Computed values

Within r²SCAN, Hf₀.₅Zr₀.₅O₂ (polar orthorhombic, No. 29) doped with Sc and Mo on 12.5% and 6.25% of the cation sites respectively (stress-free, one quasi-random Hf13Zr13Sc4Mo2O64 cell, single domain, axis 1 the long one and 3 along the polarization as counted from fluorite) (remark: not checked against measurements) is found to have an elastic constant C44 of 82 GPa, an elastic constant C55 of 66 GPa and an elastic constant C66 of 108 GPa.
Hf₀.₅Zr₀.₅O₂ (polar orthorhombic, No. 29) doped with Y and Mo on 12.5% and 6.25% of the cation sites respectively (stress-free, one quasi-random Hf13Zr13Y4Mo2O64 cell, single domain, axis 1 the long one and 3 along the polarization as counted from fluorite) was studied in LDA (remark: not checked against measurements), where its elastic constant C44 equals 82 GPa, its elastic constant C55 equals 79 GPa and its elastic constant C66 equals 115 GPa.
ZrO₂ (polar orthorhombic, No. 29) doped with La and Mo on 12.5% and 6.25% of the cation sites respectively (stress-free, one quasi-random Zr26La4Mo2O64 cell, single domain, axis 1 the long one and 3 along the polarization as counted from fluorite) was studied in PBEsol (remark: not checked against measurements), where its elastic constant C44 equals 64 GPa, its elastic constant C55 equals 53 GPa and its elastic constant C66 equals 85 GPa.
Within HSE06, polar orthorhombic (Pca21) HfO2 with La on 6.25% of the cation sites and V on 6.25% of the cation sites (stress-free, one quasi-random Hf28La2V2O64 cell, single domain, axis 1 the long one and 3 along the polarization as counted from fluorite) (remark: not checked against measurements) is found to have an elastic constant C44 of 72 GPa, an elastic constant C55 of 41 GPa and an elastic constant C66 of 71 GPa.
Within LDA, polar orthorhombic (Pca21) HfO2 with Tm on 6.25% of the cation sites and compensating vacancies on 1.56% of the O sites (stress-free, one quasi-random Hf30Tm2O63 cell, single domain, axis 1 the long one and 3 along the polarization as counted from fluorite) (remark: not checked against measurements) is found to have an elastic constant C44 of 90 GPa, an elastic constant C55 of 90 GPa and an elastic constant C66 of 128 GPa.
polar Pca2₁ HfO₂ containing Pr on 18.8% of cation sites together with compensating O-site vacancies on 4.69% of O sites (stress-free, one quasi-random Hf26Pr6O61 cell, single domain, axis 1 the long one and 3 along the polarization as counted from fluorite) was studied in r²SCAN (remark: not checked against measurements; the polar phase is strongly distorted), where its elastic constant C44 equals 76 GPa, its elastic constant C55 equals 67 GPa and its elastic constant C66 equals 88 GPa.
polar orthorhombic (Pca21) HfO2 with La on 12.5% of the cation sites and F on 6.25% of the anion sites (stress-free, one quasi-random Hf28La4O60F4 cell, single domain, axis 1 the long one and 3 along the polarization as counted from fluorite) was studied in r2SCAN+rVV10 (remark: not checked against measurements), where its elastic constant C44 equals 83 GPa, its elastic constant C55 equals 84 GPa and its elastic constant C66 equals 107 GPa.
Hf₀.₅Zr₀.₅O₂ (polar orthorhombic, No. 29) doped with Sc and W on 12.5% and 6.25% of the cation sites respectively (stress-free, one quasi-random Hf13Zr13Sc4W2O64 cell, single domain, axis 1 the long one and 3 along the polarization as counted from fluorite) was studied in LDA (remark: not checked against measurements), where its elastic constant C44 equals 87 GPa, its elastic constant C55 equals 88 GPa and its elastic constant C66 equals 126 GPa.